r2SCAN gives Sc2TiGaN (space group P4/mmm) a modulus of elasticity in shear of 90.0 GPa, a Young's modulus of elasticity of 219 GPa, a negative ratio of transverse to axial strain of 0.22, a density of 4.68 g/cc, a bulk modulus B of 127 GPa and a universal anisotropy index A^U of 0.11.